First-principles data

harmonic transition-state theory on RPBE//rev-vdW-DF2 gives *CH₃C(O)₂CHC(CH)O + *O → *CH₃C(O)₂CHC(C)O + *OH on Rh(100) a log10(kf/s⁻¹) at 200 °C, per site at unit coverages of 2.3, a log10(kf/s⁻¹) at 300 °C, per site at unit coverages of 4.1, a log10(kf/s⁻¹) at 400 °C, per site at unit coverages of 5.4 and a log10(k_rev/s⁻¹) at 300 °C, per site at unit coverages of 1.2.

harmonic transition-state theory on optB88-vdW//rev-vdW-DF2 gives the reaction Ni(dmap)2* → Ni(dmap)* + dmap* on Al-terminated Ni2Al3(10-11) (dmap: 1-dimethylamino-2-propoxide) (remark: the same calculation in rev-vdW-DF2 missed its lab check on barriers) a lg(k_fwd/s⁻¹) at 200 °C of 10.1, a lg(k_fwd/s⁻¹) at 300 °C of 10.6, a lg(k_fwd/s⁻¹) at 400 °C of 11.0, a log10(k_rev/s⁻¹) at 300 °C, per site at unit coverages of 2.0 and a log₁₀ of the surface reaction probability per collision from the gas phase at 300 °C of 0.0.

harmonic transition-state theory on r²SCAN+rVV10//rev-vdW-DF2 gives the elementary step CHCCHCHCO* + * → CHCHCCH* + CO* on Ir(100) (remark: the same calculation in rev-vdW-DF2 missed its lab check on barriers) a lg(k_fwd/s⁻¹) at 200 °C of 10.4, a lg(k_fwd/s⁻¹) at 300 °C of 10.9, a lg(k_fwd/s⁻¹) at 400 °C of 11.2 and a log10(k_rev/s⁻¹) at 300 °C, per site at unit coverages of 0.7.

harmonic transition-state theory on r²SCAN+rVV10//rev-vdW-DF2 gives HCOOH(ads) → HCOO(ads) + H(ads) on Ru(0001) at an O precoverage of 9.8 nm⁻² (in-plane cell area 1.02 nm²) (remark: the same calculation in rev-vdW-DF2 missed its lab check on clean surfaces' barriers) a lg(k_fwd/s⁻¹) at 200 °C of 5.2, a lg(k_fwd/s⁻¹) at 300 °C of 6.4, a lg(k_fwd/s⁻¹) at 400 °C of 7.3 and a log10(k_rev/s⁻¹) at 300 °C, per site at unit coverages of 3.1.